First-principles data

| Compound | System | Method | Remark | (+1/-1) level's depth below the conduction band minimum [eV] |
|---|---|---|---|---|
| Cl on O's site in amorphous InGaZnO4 (cooled at 3 K/ps) | at an O site originally bonded to Ga at 1.87 Å, Zn at 2.06 Å, In at 2.12 Å | DD-PBE0 | a learned potential made the glass; not checked against measurements; one site in one model | -0.36 |